Q: What does PET-OMAD-S (machine-learned potential) give for tetragonal Cs2MgPbSe4 (space group I-42m) (remark: without LO-TO splitting)?
A: The ω_max(Γ) is 265 cm^-1.

Q: What does DFT (PBEsol) give for tetragonal Pt2Si (remark: without LO-TO splitting)?
A: The ω_max(Γ) is 323 cm^-1.

Q: What does HSEsol give for Ti2Rh2AsP (space group P-4m2) (remark: without LO-TO splitting)?
A: The ω_max(Γ) is 347 cm^-1.

Task: estimate the rVV10 result for TiTe3 (space group Cmcm) (remark: without LO-TO splitting).
Answer: ω_max(Γ) 236 cm^-1

Q: What does r2SCAN meta-GGA give for monoclinic AgO3Se (space group P21/m) (+1.5% biaxial strain in the (001) plane) (remark: without LO-TO splitting)?
A: The ω_max(Γ) is 828 cm^-1.

Q: What does DFT (PBEsol) give for K2SnTaO6 (space group Fm-3m) (remark: without LO-TO splitting)?
A: The ω_max(Γ) is 837 cm^-1.

Q: What does DFT (PBEsol) give for hexagonal CoSiTi (space group P63mc) (remark: without LO-TO splitting)?
A: The ω_max(Γ) is 397 cm^-1.

Q: What does SevenNet-0 (machine-learned potential) give for tetragonal Cu2InO4 (space group I41/a) (remark: without LO-TO splitting)?
A: The ω_max(Γ) is 575 cm^-1.

Q: What does PET-OMat-S (machine-learned potential) give for trigonal CoFe2 (space group P-3m1) (remark: without LO-TO splitting)?
A: The ω_max(Γ) is 274 cm^-1.

Q: What does r2SCAN meta-GGA give for Y2RuCo3 (space group R-3m) (on the lattice of Sc2RuCo3) (remark: without LO-TO splitting)?
A: The ω_max(Γ) is 326 cm^-1.

Q: What does PET-OMat-S (machine-learned potential) give for cubic BaFeO3 (+1.2% biaxial strain in the (111) plane) (remark: without LO-TO splitting)?
A: The ω_max(Γ) is 415 cm^-1.

Task: estimate the MACE-MPA-0 (machine-learned potential) result for trigonal C5Si3W2 (space group P3m1) (remark: without LO-TO splitting).
Answer: ω_max(Γ) 728 cm^-1

Q: What does MACE-MPA-0 (machine-learned potential) give for tetragonal CaInNSr2 (space group P4/mmm) (remark: without LO-TO splitting)?
A: The ω_max(Γ) is 319 cm^-1.

Task: estimate the rVV10 result for monoclinic Pt2Se4Te2V (space group C2/m) (remark: without LO-TO splitting).
Answer: ω_max(Γ) 224 cm^-1

Task: estimate the PET-OMAD-S (machine-learned potential) result for orthorhombic Cd3Mg2Se6Zn (space group C222) (remark: without LO-TO splitting).
Answer: ω_max(Γ) 290 cm^-1

Task: estimate the r2SCAN meta-GGA result for orthorhombic Se2TeY2 (space group Immm) (remark: without LO-TO splitting).
Answer: ω_max(Γ) 197 cm^-1

Task: estimate the DFT-LDA result for tetragonal AsGeTe2Ti2 (space group P-4m2) (on the lattice of Ti2SiAsTe2) (remark: without LO-TO splitting).
Answer: ω_max(Γ) 312 cm^-1

Task: estimate the EAM (force field) result for WMo8 (space group I4/mmm) (remark: without LO-TO splitting).
Answer: ω_max(Γ) 256 cm^-1

Task: estimate the r2SCAN meta-GGA result for NbAg5 (space group P4/mmm) (remark: without LO-TO splitting).
Answer: ω_max(Γ) 184 cm^-1

Q: What does MACE-MPA-0 (machine-learned potential) give for K2GaYO4 (space group P2/m) (on the lattice of K2GaInO4) (remark: without LO-TO splitting)?
A: The ω_max(Γ) is 549 cm^-1.

Task: estimate the r2SCAN meta-GGA result for tetragonal AuCuSn (space group I4/mmm) (+3% uniaxial strain along [110]) (remark: without LO-TO splitting).
Answer: ω_max(Γ) 174 cm^-1

Task: estimate the DFT (PBEsol) result for Y2HfC3 (space group I4/mmm) (remark: without LO-TO splitting).
Answer: ω_max(Γ) 539 cm^-1

Q: What does HSE06+D3(BJ) give for ZrSSe (space group P-3m1) (on the lattice of PtSSe) (remark: doubtful: it relaxed to a cell whose proportions differ from the given one's by over 8%; without LO-TO splitting)?
A: The ω_max(Γ) is 408 cm^-1.

Task: estimate the LC-ωPBE result for rhombohedral Cd3S3SnTe (space group R3m) (remark: without LO-TO splitting).
Answer: ω_max(Γ) 287 cm^-1

Task: estimate the rev-vdW-DF2 result for Ta2NbPt (space group Fm-3m) (remark: without LO-TO splitting).
Answer: ω_max(Γ) 228 cm^-1

Task: estimate the SevenNet-0+D3(BJ) (machine-learned potential) result for cubic AlNbO4 (space group F-43m) (remark: without LO-TO splitting).
Answer: ω_max(Γ) 1027 cm^-1

Task: estimate the DFT-LDA result for triclinic S3Se5 (space group P1) (remark: without LO-TO splitting).
Answer: ω_max(Γ) 401 cm^-1

Task: estimate the DFT (PBEsol) result for RePd2 (space group Cmcm) (remark: without LO-TO splitting).
Answer: ω_max(Γ) 246 cm^-1

Q: What does DFT (PBEsol) give for MnPt5 (space group Cmmm) (+1% biaxial strain in the (010) plane) (remark: without LO-TO splitting)?
A: The ω_max(Γ) is 218 cm^-1.

Task: estimate the DFT (PBEsol) result for La2PSe (space group R-3m) (remark: without LO-TO splitting).
Answer: ω_max(Γ) 266 cm^-1

Q: What does optB88-vdW give for cubic ordered FrCl0.25Br0.75 (space group Pm-3m) (remark: without LO-TO splitting)?
A: The ω_max(Γ) is 81 cm^-1.

Q: What does DFT (PBEsol) give for Hf3Ag (space group P4/mmm) (remark: without LO-TO splitting)?
A: The ω_max(Γ) is 158 cm^-1.